We ran HSE06 ΔSCF on r2SCAN+rVV10 geometries on a surface Hf atom (bonded to 6 O and H; 1.4 Å below the adsorbate-free surface's top heavy atom) beside intact adsorbed SiH2(NHtBu)2 on bare monoclinic HfO2(-111) (coverage 0.76 per nm²) (remark: its lab check passed, but had no case like this; at best metastable, as a reacted form is lower; less sure for a transition metal in a compound) and found that its XPS chemical shift of Hf 4f7/2 from the substrate component is 0.06 eV.